Computed values

Q: What does HSE06 on r2SCAN geometries give for Nb-doped InGaZnO4 (R3m, 11.1% of Zn sites substituted, 1.4×10²¹ cm⁻³) (crystal with Ga and Zn in separate layers, periodic array of neutral dopants, at the undoped r2SCAN lattice, no spin-orbit coupling) (remark: not checked against measurements; unreliable, as the coarse k-mesh may polarize the carriers falsely; its carriers are neither clearly free nor bound)?
A: The valence band edge spin splitting (minority minus majority) is 0.006 eV and the CBM spin splitting (minority − majority) is 0.028 eV.